First-principles data

Formula & Symmetry & Case & Method & Remark & Lowest zone-center optical phonon frequency (negative if imaginary) [1/cm] \\
\hline
Al2AsSb & P-4m2 & - & PBEsol+D3(BJ)+SOC & - & 68.48 \\
CdCoO₂ & #115 & - & GGA-PBE & not the ground state & 87.55 \\
PbSnNF & #38 & - & DFT-LDA & doubtful & -93.89 \\
zincblende InAs & - & -4.5% biaxial strain parallel to (001) & MACE-MPA-0 (machine-learned potential) & - & 209.7 \\
WC-type NbN & #187 & +2% biaxial strain parallel to (0001) & PET-MAD-S 1.6 (machine-learned potential) & - & 493.3 \\
Cd₃ZnSe₄ & #156 & - & Stillinger-Weber (force field) & - & 46.00 \\
LuMg₂ & #227 & - & MACE-MPA-0 (machine-learned potential) & - & 49.21 \\
K₃Sb & #194 & +2% biaxial strain in (0001), no Poisson relaxation & SevenNet-l3i5 (machine-learned potential) & - & 29.96 \\